First-principles data

r2SCAN meta-GGA predicts that an O atom (bonded to 2 Ga and 2 Zn; 3.93 Å from the defect) at an O vacancy (charge +2; the missing O was bonded to 2 In and 2 Zn; nearest metals In at 2.4 Å, Zn at 2.4 Å, Zn at 2.5 Å, In at 2.7 Å and Ga at 3.4 Å) in InGaZnO₄ (amorphous, low density, 5.24 g/cm³) (remark: not checked against measurements; a learned potential made the glass; without the cell's charged background, about 0.2 eV higher per unit of positive charge; with the core hole its sign may differ) has an initial-state O 1s binding-energy shift (relative to its element's mean in the defect-free film) of 0.69 eV and an initial-state O 1s binding-energy shift (relative to the same atom without the defect) of 0.01 eV.